DFT results

1. film of Al(111) (Fm-3m) on BAs(110) (F-43m): r2SCAN+rVV10 with HSE06 band edges (remark: this method failed a lab check: a barrier's change between two metals on one substrate) barrier height Φ_Bn 1.32 eV, barrier height Φ_Bp 0.433 eV
2. Ce(001) on CaO(001) (rock salt structure): r2SCAN+rVV10 with HSE06 band edges barrier height Φ_Bn 1.00 eV